Calculated properties

orthorhombic nickel monosilicide [Pnma], vanadium atoms randomly occupying nickel lattice sites, defect concentration 6% on the Ni sublattice, 3.1 per 100 sites overall, FM starting configuration
functional: PBEsol
typical dNN(V–V): 4.16 Å
typical dNN(V→Ni): 2.64 Å
typical dNN(V→Si): 2.33 Å
typical dNN(Ni–Ni): 2.64 Å
typical dNN(Ni→Si): 2.27 Å
typical dNN(Si–Si): 2.62 Å